First-principles data

GGA-PBEsol run on rock-salt CaO in Fm-3m, +1% biaxial strain in the (110) plane finished: energy difference ΔE with respect to the unstrained lattice = 1.843 meV atom⁻¹, mean in-plane stress σ_∥ (positive = tensile) = 2.406 GPa
OFR2 run on InKS in P2_1/m, (001) biaxial strain, ε = +1% finished: energy difference ΔE with respect to the unstrained lattice = -0.454 meV atom⁻¹, mean in-plane stress σ_∥ (positive = tensile) = 0.252 GPa
PET-MAD-S 1.6+D3(BJ) (machine-learned potential) run on Al2GaP3 in I-4m2, (001) biaxial strain, ε = -1% finished: energy difference ΔE with respect to the unstrained lattice = 1.634 meV atom⁻¹, mean in-plane stress σ_∥ (positive = tensile) = -1.318 GPa
r²SCAN run on AlYO3 in Imma, ε = -3% along [100], all other strain components zero finished: energy difference ΔE with respect to the unstrained lattice = 12.22 meV atom⁻¹, uniaxial stress (tension positive) = -13.36 GPa